According to DFT-PBEsol, the (100) facet of ruthenium disulfide (RuS₂) (#58) (6.8 Å thick film) has a mean distance to the nearest neighbour of 2.176 Å, a distance between the film's outermost nuclei of 6.173 Å and a shortest distance between two atoms of 2.108 Å. According to DFT-PBE, the (110) facet of niobium phosphide (NbP) (#109) (4.7 Å thick film) has a mean distance to the nearest neighbour of 2.498 Å, a distance between the film's outermost nuclei of 3.801 Å and a shortest distance between two atoms of 2.461 Å. At the DFT-PBEsol level, the (010) facet of intermetallic Au₃Ag (#12) (5.7 Å thick film) shows a mean distance to the nearest neighbour of 2.756 Å, a distance between the film's outermost nuclei of 4.173 Å and a shortest distance between two atoms of 2.740 Å. At the DFT (LDA) level, the (110) facet of tetragonal silicon disulfide (17.1 Å thick film) shows a mean distance to the nearest neighbour of 2.098 Å, a distance between the film's outermost nuclei of 16.40 Å and a shortest distance between two atoms of 1.940 Å. At the DFT-PBE level, the (10-11) facet of trigonal tellurium (12.6 Å thick film) shows a mean distance to the nearest neighbour of 2.863 Å, a distance between the film's outermost nuclei of 9.990 Å and a shortest distance between two atoms of 2.787 Å. At the PBE+D3(BJ) level, a nanosheet of BiSb₃Te₆ (#8) (2 layers thick) shows a mean distance to the nearest neighbour of 3.027 Å, a height between the outermost atoms of 17.52 Å and a mean spacing of the layers of 10.07 Å. According to DFT-PBEsol, the (100) facet of ruthenium cobalt silicide RuCoSi₂ (#4) (4.6 Å thick film) has a mean distance to the nearest neighbour of 2.317 Å, a distance between the film's outermost nuclei of 3.343 Å and a shortest distance between two atoms of 2.309 Å. At the DFT-PBE level, the (100) facet of intermetallic ScCu₃ (#139) (3.9 Å thick film) shows a mean distance to the nearest neighbour of 2.561 Å, a distance between the film's outermost nuclei of 2.481 Å and a shortest distance between two atoms of 2.542 Å. According to DFT-PBE, the (110) facet of intermetallic ScGa (#221) (14.2 Å thick film) has a mean distance to the nearest neighbour of 2.903 Å, a distance between the film's outermost nuclei of 12.04 Å and a shortest distance between two atoms of 2.900 Å. At the PBE+D3(BJ) level, a nanosheet of MoTe₄Br (#2) (2 layers thick) shows a mean distance to the nearest neighbour of 2.762 Å, a height between the outermost atoms of 10.95 Å and a mean spacing of the layers of 6.455 Å. According to rev-vdW-DF2, a nanosheet of manganese zinc bromide MnZnBr₄ (#10) (2 layers thick) has a mean distance to the nearest neighbour of 2.648 Å, a height between the outermost atoms of 9.264 Å and a mean spacing of the layers of 6.235 Å. According to DFT-PBE, the (110) facet of Hf₂CN (#123) (6.9 Å thick film) has a mean distance to the nearest neighbour of 2.243 Å, a distance between the film's outermost nuclei of 4.734 Å and a shortest distance between two atoms of 2.174 Å. According to DFT-PBEsol, the (110) facet of zinc-blende gallium phosphide (7.7 Å thick film) has a mean distance to the nearest neighbour of 2.330 Å, a distance between the film's outermost nuclei of 6.213 Å and a shortest distance between two atoms of 2.317 Å. According to DFT-r2SCAN, the (10-11) facet of T2-MgAl₂C₂ (5.2 Å thick film) has a mean distance to the nearest neighbour of 2.059 Å, a distance between the film's outermost nuclei of 3.875 Å and a shortest distance between two atoms of 1.952 Å. At the DFT-PBEsol level, the (010) facet of monoclinic cobalt diarsenide (5.8 Å thick film) shows a mean distance to the nearest neighbour of 2.266 Å, a distance between the film's outermost nuclei of 4.440 Å and a shortest distance between two atoms of 2.240 Å. At the PBE+D3(BJ) level, a nanosheet of yttrium chloride (YCl₃) (#12) (2 layers thick) shows a mean distance to the nearest neighbour of 2.642 Å, a height between the outermost atoms of 8.983 Å and a mean spacing of the layers of 5.998 Å. At the DFT-PBE level, the (100) facet of rubidium platinum sulfide Rb₂PtS₂ (#71) (7.4 Å thick film) shows a mean distance to the nearest neighbour of 2.643 Å, a distance between the film's outermost nuclei of 6.711 Å and a shortest distance between two atoms of 2.198 Å. According to DFT-PBEsol, a (11-20) thin film of strontium cadmium antimonide SrCd₂Sb₂ (t ≈ 9 Å, outermost Sb atoms replaced with As) has a mean distance to the nearest neighbour of 2.818 Å, a height between the outermost atoms of 7.045 Å and a distance from a replaced site to the nearest atom of the rest of the film of 2.682 Å. According to DFT-PBE, the (001) facet of potassium fluoride (KF) (#225) (16.3 Å thick film) has a mean distance to the nearest neighbour of 2.691 Å, a distance between the film's outermost nuclei of 13.54 Å and a shortest distance between two atoms of 2.678 Å. At the DFT-PBE level, the (10-10) surface of PtPdSi (P-62m) (22.4 Å film) shows a mean distance to the nearest neighbour of 2.442 Å, a distance between the film's outermost nuclei of 20.88 Å and a shortest distance between two atoms of 2.352 Å. At the DFT-PBEsol level, the (110) facet of L10 FeNi (3.5 Å thick film) shows a mean distance to the nearest neighbour of 2.401 Å, a distance between the film's outermost nuclei of 1.718 Å and a shortest distance between two atoms of 2.379 Å. According to DFT-PBEsol, the (10-11) facet of intermetallic Mn₄Cu (#166) (6.4 Å thick film) (remark: doubtful) has a mean distance to the nearest neighbour of 2.206 Å, a distance between the film's outermost nuclei of 5.298 Å and a shortest distance between two atoms of 2.080 Å. At the DFT (LDA) level, the (11-20) facet of vanadium molybdenum nitride VMoN₂ (#194) (4.2 Å thick film) shows a mean distance to the nearest neighbour of 1.968 Å, a distance between the film's outermost nuclei of 2.628 Å and a shortest distance between two atoms of 1.935 Å. At the DFT-PBE level, the (001) facet of η-AuSn₄ (#68) (9.8 Å thick film) shows a mean distance to the nearest neighbour of 2.827 Å, a distance between the film's outermost nuclei of 8.849 Å and a shortest distance between two atoms of 2.769 Å. According to PBE+D3(BJ), a nanosheet of rhombohedral tungsten disulfide (2 layers thick) has a mean distance to the nearest neighbour of 2.409 Å, a height between the outermost atoms of 9.220 Å and a mean spacing of the layers of 6.069 Å. At the DFT-r2SCAN level, the (010) facet of CaBAs (#12) (7.1 Å thick film) shows a mean distance to the nearest neighbour of 2.280 Å, a distance between the film's outermost nuclei of 6.365 Å and a shortest distance between two atoms of 1.517 Å. At the DFT-PBEsol level, the (100) facet of cobalt palladium germanide CoPdGe₂ (#4) (14.3 Å thick film) shows a mean distance to the nearest neighbour of 2.377 Å, a distance between the film's outermost nuclei of 13.44 Å and a shortest distance between two atoms of 2.270 Å. According to DFT-PBEsol, a (0001) thin film of intermetallic MgCd₃ (t ≈ 10 Å, outermost Mg atoms replaced with Sc) has a mean distance to the nearest neighbour of 3.012 Å, a height between the outermost atoms of 7.663 Å and a distance from a replaced site to the nearest atom of the rest of the film of 3.034 Å. According to DFT-PBE, the (110) facet of boron nitride (BN) (#216) (3.8 Å thick film) has a mean distance to the nearest neighbour of 1.486 Å, a distance between the film's outermost nuclei of 2.618 Å and a shortest distance between two atoms of 1.455 Å. At the DFT-PBEsol level, the (11-20) facet of ferroelectric lithium niobate (10.3 Å thick film) shows a mean distance to the nearest neighbour of 1.877 Å, a distance between the film's outermost nuclei of 9.617 Å and a shortest distance between two atoms of 1.767 Å. At the DFT-PBEsol level, a (010) thin film of intermetallic TaNb₃Ru₄ (thickness ≈ 12 Å, indices referred to the ordered cell, Ti substituted for the outermost Nb) shows a mean distance to the nearest neighbour of 2.614 Å, a height between the outermost atoms of 11.43 Å and a distance from a replaced site to the nearest atom of the rest of the film of 2.502 Å. According to DFT-PBEsol, the (001) facet of MnP-type molybdenum monoarsenide (6.4 Å thick film) has a mean distance to the nearest neighbour of 2.540 Å, a distance between the film's outermost nuclei of 5.988 Å and a shortest distance between two atoms of 2.519 Å.